amorphous Al2O3 with 7.2 F per nm², Al atom (bonded to 2 C and Cl, and to F of the surface) of intact adsorbed AlMe2Cl, coverage 0.90 per nm² by r2SCAN ΔSCF on r2SCAN+rVV10 geometries (remark: its lab check passed, but had no case like this; one small patch, and a learned potential made the glass; the surface is metastable, as it has a lower form; a bond of the surface opens) → E_B(Al 2p3/2) − E_B(substrate Al 2p3/2) -1.10 eV, Al 2p3/2 initial-state shift vs. the substrate line -1.31 eV, final-state (screening) contribution to the Al 2p3/2 binding energy shift from the substrate line 0.21 eV